Simulation summary

1. SiO₂ on InGaZnO₄ (both amorphous), O atom (bonded to 1 H at 1.02 Å, 1 Si at 1.67 Å and 1 In at 2.20 Å; bonded to the added H; 1.7 Å into the amorphous SiO2 from the interface) at an O vacancy with added H (charge +1; 1.3 Å into the amorphous SiO2 from the interface) in a stack: HSE06 ΔSCF (remark: atoms' shifts narrowly missed their lab check; one small model of the interface; includes a wider rearrangement of the stack; atoms move off their sites; the passivant doesn't stay bonded at the defect; a lower structure may be missing; includes this model's interface dipole) O 1s core-level shift with respect to the mean binding energy in the interior of a-InGaZnO₄ without the defect 2.51 eV
2. α-cristobalite SiO₂(101) with a single-silanol density of 4.9 nm⁻², band of the Si-O stretch of OH bonded to Si (the higher in wavenumber of 2 such; one mode per cell) at the reacting site after the step O-Ru(C5H5)(CO)2* + H2O → O-Ru(OH)(CO)2* + CpH (earlier: RuCpEt(CO)2 binds at O-H and loses Et as C2H6), cell area 1.6 nm²: rev-vdW-DF2 (remark: such values missed their lab check in r2SCAN+rVV10; the product may have lower forms) wave number (harmonic) 943 cm⁻¹
3. Cu monomer at an A step (square microfacet) on Ag(111): transition-state theory on PBEsol with r2SCAN+rVV10's prefactor (remark: the same calculation in r2SCAN+rVV10 missed its lab check on barriers) k_edge per path for hopping along the step foot (T = 25 °C) 200000 s⁻¹, k_edge per path for hopping along the step foot (T = 100 °C) 5.8e+06 s⁻¹, k_edge per path for hopping along the step foot (T = 250 °C) 2.7e+08 s⁻¹, k_edge per path for hopping along the step foot (T = 400 °C) 2.3e+09 s⁻¹
4. amorphous Ga-Zn-O with Ga:Zn = 1:5, O atom (bonded to 1 Ga and 2 Zn; 3.31 Å from the defect) at an O vacancy holding one H (charge -1; as H on metal; the missing O was bonded to 4 Zn; nearest metals Zn at 1.6 Å, Zn at 1.7 Å, Zn at 1.7 Å, Zn at 2.2 Å and Zn at 3.5 Å): HSE06 on r2SCAN geometries (remark: such values missed their lab check; a learned potential made the glass; metals trap two of the electrons, and in HSE06 such forms are almost never as stable as charge +1) ¹⁷O QCC (C_Q) 4.04 MHz
5. reaction Al(C₂H₅)₃I(a) + Cu(a) → Al(C₂H₅)₂I(a) + Cu(C₂H₅)(a) on Al/Cu-terminated (001) η2-CuAl (axis setting b < c < a): r2SCAN+rVV10//rev-vdW-DF2 (remark: this method puts whole depositions too far uphill) ΔrE for separately adsorbed species -1.06 eV
6. ferroelectric orthorhombic HfO₂, Y_Hf–Hᵢ complex, charge +1, spin 1/2, about C1 symmetry, nucleus: Hf with 7 O at 2.09 to 2.25 Å, 2.1 Å from the atom with the most spin: PBEsol on HSE06 geometries (remark: the electron may be partly the host's own) ∫(ρ↑ − ρ↓) dV over the atom's Voronoi cell -0.008 electrons
7. (111)-stacked superlattice of perovskite-structured SrTiO₃ and BaZrO₃, period of 1 + 1 cation planes, relaxed to zero stress, I4̄, pseudocubic frame with a ≤ b ≤ c, mechanically clamped single-domain response at 0 K: r2SCAN+rVV10 with PBEsol's Born charges and ε∞ (remark: this method missed its lab check; a very soft mode makes the permittivity uncertain normal to the layers; its symmetry isn't settled; omits the quantum motion that keeps real SrTiO3 non-polar) orientationally averaged static dielectric constant 132, total (electronic + ionic) out-of-plane dielectric constant 132, εa(0) 156, static permittivity εb 156, static k value in the c direction 82.0
8. amorphous In-Ga-O with In:Ga = 1:2, O atom (bonded to 1 In and 2 Ga; 3.06 Å from the defect) at an O vacancy holding two H (charge +2; as one H on metal and a hydroxyl; the missing O was bonded to 2 In and 1 Ga; nearest metals Ga at 1.9 Å, In at 2.7 Å, Ga at 3.0 Å, Ga at 3.2 Å and In at 3.4 Å): LAK on r2SCAN geometries (remark: such values missed their lab check; a learned potential made the glass) ¹⁷O QCC (C_Q) 4.31 MHz
9. monoclinic ZrO2 [P21/c], Si on Zr's site next to Ti on Zr's site, charge +1, spin 1/2, about C1 symmetry, nucleus: Ti with 6 O at 1.81 to 2.29 Å, part of the defect, 4.85 Å from the atom with the most spin: PBEsol on HSE06 geometries (remark: a lower, rearranged state exists) ∫(ρ↑ − ρ↓) dV over the atom's Voronoi cell 0.000 electrons
10. reaction Rh(EtCp)(cod)* → Rh(EtCp)* + cod* on Rh(111) precovered with 1.3 (EtCp) per nm², 1.57 nm² cell, cod: 1,5-cyclooctadiene: rev-vdW-DF2 (remark: this method missed its lab check on clean surfaces' barriers; DFT didn't follow the whole path) ETS − EIS, with the adsorbed reactant as initial state 1.52 eV
11. reaction MoCp2Cl2* → MoCpCl2* + (Cp)* on Mo(110) precovered with 9.1 NH per nm², surface cell area 1.75 nm²: harmonic transition-state theory on RPBE//rev-vdW-DF2 (remark: the layer has a lower arrangement that the search missed; the layer rearranges into a higher form than its reference, and a lower one may exist; any barrier to entering the layer is left out; only an estimate, as no saddle converged; may be too fast, as any rise to the separated fragments isn't counted) log10(sr) at 300 °C, with sr the reactive sticking coefficient without blocking by the layer -18.1
12. the reaction MoF5(g) + 13/4 SiH2I2(g) → MoSi2(s) + 5/4 SiF4(g) + 13/2 HI(g): ωB97M(2) with measured sublimation enthalpies and rev-vdW-DF2's formation energy of the solid (remark: the same calculation in ωB97M-V missed its lab check) ΔHr at 298 K -4.65 eV